{"formula": "Ru(0001) slab carrying a complete H adlayer in the fcc hollows", "case": "reaction HfCp(NMe2)3 → Hf(C5H5)(NMe2)2* + NMe2* (HfCp(NMe2)3 = (cyclopentadienyl)tris(dimethylamido)hafnium), 10 Pa gas pressure, 1.01 nm² cell", "xc": "transition-state theory on rev-vdW-DF2//r2SCAN+rVV10", "remark": "this method missed its lab check on sticking probabilities; a lower path may exist; a lower, reacted state exists; another reaction may be faster; crowded by its periodic images; the product can fall back, so it assumes a further step that takes 1 s; with estimated vibrations", "log10 of the net rate per site in s⁻¹, ignoring competing reactions (150 °C)": -19.1, "log10 of the net rate per site in s⁻¹, ignoring competing reactions (250 °C)": -18.4, "log10 of the net rate per site in s⁻¹, ignoring competing reactions (350 °C)": -18.0, "log10 of the net rate per site in s⁻¹, ignoring competing reactions (450 °C)": -17.6}
{"formula": "clean (111) surface of copper", "case": "reaction RuCp2 → C10H9Ru* + H* (by C-H scission; RuCp2 = bis(cyclopentadienyl)ruthenium) at a full inhibitor layer of butanethiol (bound by BuSH → C4H9S* + ½ H2; 6.1 per nm²), 10 Pa gas pressure, 1.48 nm² cell", "xc": "transition-state theory on optB88-vdW//r2SCAN+rVV10", "remark": "not checked against measurements; a surface atom is drawn up, over an unknown barrier; from a constrained structure, not a true saddle; the final products' energy is unknown; with estimated vibrations", "log10 of the net rate per site in s⁻¹, ignoring competing reactions (150 °C)": -42.9, "log10 of the net rate per site in s⁻¹, ignoring competing reactions (250 °C)": -34.7, "log10 of the net rate per site in s⁻¹, ignoring competing reactions (350 °C)": -29.0}
{"formula": "a-HfO2 with an OH site density of 6.7 sites/nm²", "case": "reaction Hf(NMe2)4 → HfC8H24N4(H)* (in which the surface's O-H bond parts, with what it took from the surface in brackets; Hf(NMe2)4 = tetrakis(dimethylamido)hafnium) at a full inhibitor layer of trimethoxy(phenyl)silane (bound by SiPh(OMe)3 + H* → SiC8H11O2* + CH4O; 2.5 per nm²), 10 Pa gas pressure, 1.19 nm² cell", "xc": "transition-state theory on rev-vdW-DF2//r2SCAN+rVV10", "remark": "not checked against measurements; a product has no bond to the surface, and might desorb; a surface atom is drawn up, over an unknown barrier; an unconfirmed saddle; one patch of a glass that a learned potential made; the product can fall back, so it assumes a further step that takes 1 s; with estimated vibrations", "log10 of the net rate per site in s⁻¹, ignoring competing reactions (150 °C)": -32.7, "log10 of the net rate per site in s⁻¹, ignoring competing reactions (250 °C)": -30.4, "log10 of the net rate per site in s⁻¹, ignoring competing reactions (350 °C)": -28.9}
{"formula": "amorphous SiO2 with 4.1 OH per nm², carrying the product of O-H* + Mo(PhEt)2 → O-Mo(PhEt)(PhEt·H)*", "case": "reaction Mo(PhEt)(PhEt·H)* + H2 → MoH(PhEt)* + PhEt·H2, 10 Pa gas pressure, 1.45 nm² cell", "xc": "transition-state theory on rev-vdW-DF2//r2SCAN+rVV10", "remark": "not checked against measurements; a lower path may exist; one patch of a glass that a learned potential made; the precursor's own reaction is doubtful; the slab has a lower form; with estimated vibrations", "log10 of the net rate per site in s⁻¹, ignoring competing reactions (150 °C)": -12.6, "log10 of the net rate per site in s⁻¹, ignoring competing reactions (250 °C)": -8.7, "log10 of the net rate per site in s⁻¹, ignoring competing reactions (350 °C)": -6.1, "log10 of the net rate per site in s⁻¹, ignoring competing reactions (450 °C)": -4.2}
{"formula": "amorphous Si3N4 with 4.3 NH2 and 4.3 NH per nm²", "case": "reaction N-H* + Mo(NtBu)2(NMe2)2 → N-Mo(NtBu)(NHtBu)(NMe2)2* (Mo(NtBu)2(NMe2)2 = bis(tert-butylimido)bis(dimethylamido)molybdenum), 2.33 nm² cell, gas at 10 Pa", "xc": "transition-state theory on HSE06-D3(BJ)//r2SCAN+rVV10", "remark": "r2SCAN+rVV10 missed its lab check on sticking probabilities; a lower path may exist; its edge-sharing tetrahedra may be unusually reactive; one patch of a glass that a learned potential made; the product can fall back, so it assumes a further step that takes 1 s; the slab has a lower form; with estimated vibrations", "log10 of the net rate per site in s⁻¹, ignoring competing reactions (150 °C)": -10.1, "log10 of the net rate per site in s⁻¹, ignoring competing reactions (250 °C)": -11.5, "log10 of the net rate per site in s⁻¹, ignoring competing reactions (350 °C)": -12.6, "log10 of the net rate per site in s⁻¹, ignoring competing reactions (450 °C)": -13.3}
{"formula": "clean (110) surface of molybdenum", "case": "reaction [C6H5N]H* + InMe3 → [C6H5N]InMe2* + CH4 (InMe3 = trimethylindium) at a full inhibitor layer of aniline (bound by aniline → C6H6N* + ½ H2; 2.6 per nm²), 10 Pa gas pressure, 1.54 nm² cell", "xc": "transition-state theory on rev-vdW-DF2//r2SCAN+rVV10", "remark": "not checked against measurements; its electronic state is in doubt; with estimated vibrations", "log10 of the net rate per site in s⁻¹, ignoring competing reactions (150 °C)": -10.3, "log10 of the net rate per site in s⁻¹, ignoring competing reactions (250 °C)": -8.6, "log10 of the net rate per site in s⁻¹, ignoring competing reactions (350 °C)": -7.5}
{"formula": "clean (110) surface of tungsten", "case": "reaction Hf(NO3)4 → HfN4O12* (with its ring open) at a full inhibitor layer of bis(dimethylamino)dimethylsilane (bound by SiMe2(NMe2)2 → SiC4H12N* + C2H6N*; 1.3 per nm²), 10 Pa gas pressure, 1.48 nm² cell", "xc": "transition-state theory on r2SCAN+rVV10", "remark": "not checked against measurements; a product has no bond to the surface, and might desorb; other bonds change too; the adsorbed precursor is ionized, so this holds only at about one per cell; with estimated vibrations", "log10 of the net rate per site in s⁻¹, ignoring competing reactions (150 °C)": 4.1, "log10 of the net rate per site in s⁻¹, ignoring competing reactions (250 °C)": 4.0, "log10 of the net rate per site in s⁻¹, ignoring competing reactions (350 °C)": 4.0}
{"formula": "hydroxylated monoclinic ZrO2(-111), with 4.5 bridging OH per nm²", "case": "reaction O-H* + Ru(tmm)(CO)3 → O-Ru(CO)3(tmm·H)* (Ru(tmm)(CO)3 = tricarbonyl(trimethylenemethane)ruthenium), 1.33 nm² cell, gas at 10 Pa", "xc": "transition-state theory on optB88-vdW//r2SCAN+rVV10", "remark": "r2SCAN+rVV10 missed its lab check on sticking probabilities; a lower path may exist; the product can fall back, so it assumes a further step that takes 1 s; with estimated vibrations", "log10 of the net rate per site in s⁻¹, ignoring competing reactions (150 °C)": -5.7, "log10 of the net rate per site in s⁻¹, ignoring competing reactions (250 °C)": -7.2, "log10 of the net rate per site in s⁻¹, ignoring competing reactions (350 °C)": -8.2, "log10 of the net rate per site in s⁻¹, ignoring competing reactions (450 °C)": -8.9}